pristine Cu(111), surface Cu atom (bonded to 9 Cu, and to I of the adsorbate; level with the adsorbate-free surface's top heavy atom; one of 9 alike) beside reacted SbI3 (split into Sb (on Cu) and 3 × I (on Cu)), adsorbate coverage of 1.14 per nm²; PBEsol ΔSCF on r2SCAN+rVV10 geometries (remark: its lab check passed, but had no case like this; other products may be lower); Cu 2p3/2 core-level binding energy relative to EF (calibrated against one experimental peak) 932.70 eV; XPS chemical shift of Cu 2p3/2 from the substrate component -0.11 eV